Simulation summary

Task: estimate the r2SCAN, quasi-harmonic to first order result for Al$_2$ScYO$_6$ (space group No. 31).
Answer: mean linear thermal expansion coefficient at 300 K from r2SCAN 7.2 ppm/K, linear thermal expansivity α averaged from 300 K to 1000 K using the r2SCAN meta-GGA 9.0 ppm/K, r2SCAN Grüneisen parameter γ at 300 K 1.51 and r2SCAN thermal pressure coefficient at 300 K 4.56 MPa/K

Task: estimate the r2SCAN, quasi-harmonic to first order result for BeB$_2$O$_4$ (space group No. 9).
Answer: mean linear thermal expansion coefficient at 300 K from r2SCAN 3.0 ppm/K, linear thermal expansivity α averaged from 300 K to 1000 K using the r2SCAN meta-GGA 5.7 ppm/K, r2SCAN Grüneisen parameter γ at 300 K 0.81 and r2SCAN thermal pressure coefficient at 300 K 2.15 MPa/K

Task: estimate the r2SCAN+rVV10, quasi-harmonic to first order result for Th$_3$SbAs$_3$ (space group No. 198).
Answer: mean linear thermal expansion coefficient at 300 K from r2SCAN 8.9 ppm/K, linear thermal expansivity α averaged from 300 K to 1000 K using the r2SCAN meta-GGA 9.1 ppm/K, r2SCAN Grüneisen parameter γ at 300 K 1.69 and r2SCAN thermal pressure coefficient at 300 K 2.58 MPa/K

Experiment gives HfN (cubic B1, Fm-3m) a linear thermal expansion coefficient of 6.9 10⁻⁶/K (273 to 1273 K).
Task: estimate the r2SCAN, quasi-harmonic to first order result for HfN (space group No. 166).
Answer: mean linear thermal expansion coefficient at 300 K from r2SCAN 6.4 ppm/K, linear thermal expansivity α averaged from 300 K to 1000 K using the r2SCAN meta-GGA 7.6 ppm/K, r2SCAN Grüneisen parameter γ at 300 K 1.83 and r2SCAN thermal pressure coefficient at 300 K 5.18 MPa/K

Q: What does r2SCAN, quasi-harmonic to first order give for BeWB (space group No. 194)?
A: The mean linear thermal expansion coefficient at 300 K from r2SCAN is 6.0 ppm/K, the linear thermal expansivity α averaged from 300 K to 1000 K using the r2SCAN meta-GGA is 7.7 ppm/K, the r2SCAN Grüneisen parameter γ at 300 K is 1.71 and the r2SCAN thermal pressure coefficient at 300 K is 5.05 MPa/K.

Task: estimate the r2SCAN, quasi-harmonic to first order result for TaBO4 (space group I41/amd).
Answer: mean linear thermal expansion coefficient at 300 K from r2SCAN 3.1 ppm/K, linear thermal expansivity α averaged from 300 K to 1000 K using the r2SCAN meta-GGA 4.6 ppm/K, r2SCAN Grüneisen parameter γ at 300 K 0.95 and r2SCAN thermal pressure coefficient at 300 K 2.63 MPa/K

Q: What does r2SCAN+rVV10, quasi-harmonic to first order give for Hg$_5$Pd$_3$Te (space group No. 115)?
A: The mean linear thermal expansion coefficient at 300 K from r2SCAN is 14.6 ppm/K, the linear thermal expansivity α averaged from 300 K to 1000 K using the r2SCAN meta-GGA is 14.9 ppm/K, the r2SCAN Grüneisen parameter γ at 300 K is 2.01 and the r2SCAN thermal pressure coefficient at 300 K is 3.70 MPa/K.

Q: What does r2SCAN, quasi-harmonic to first order give for Al$_2$CuAgS$_4$ (space group No. 82)?
A: The mean linear thermal expansion coefficient at 300 K from r2SCAN is 8.0 ppm/K, the linear thermal expansivity α averaged from 300 K to 1000 K using the r2SCAN meta-GGA is 9.0 ppm/K, the r2SCAN Grüneisen parameter γ at 300 K is 1.02, the r2SCAN thermal pressure coefficient at 300 K is 1.86 MPa/K, the linear thermal expansion coefficient along the a axis at 300 K (r2SCAN) is 11.9 ppm/K and the r2SCAN b-axis CTE at 300 K is 11.9 ppm/K.

Q: What does r2SCAN, quasi-harmonic to first order give for Ga$_2$Th$_3$S$_2$ (space group No. 166)?
A: The mean linear thermal expansion coefficient at 300 K from r2SCAN is 9.7 ppm/K, the linear thermal expansivity α averaged from 300 K to 1000 K using the r2SCAN meta-GGA is 10.2 ppm/K, the r2SCAN Grüneisen parameter γ at 300 K is 1.83 and the r2SCAN thermal pressure coefficient at 300 K is 3.14 MPa/K.